First-principles data

* alpha-alumina, (N_O + H_i) complex, charge -1, spin 1/2, about C1 symmetry, nucleus: O with 4 Al at 1.87 to 1.98 Å and 1 H at 2.04 Å, 2.04 Å from the atom with the most spin, mean of 2 alike: r2SCAN on HSE06 geometries (remark: this charge is never the stable one; in a test radical the isotropic part was over 25% off the all-electron value) isotropic ¹⁷O hyperfine coupling a -41.6 MHz, axial ¹⁷O hyperfine coupling b (A∥ = a + 2b) -9.42 MHz
* symmetric Mo(110)/a-Al2O3/Mo(110) capacitor structure, interface #2: r2SCAN meta-GGA (remark: one small model of the interface) areal density of Mo-Al bonds from electrode to oxide 10.7 per nm², mean length of Mo-Al bonds from electrode to oxide 2.89 Å, areal density of Mo-O bonds from electrode to oxide 11.6 per nm², mean length of Mo-O bonds from electrode to oxide 2.20 Å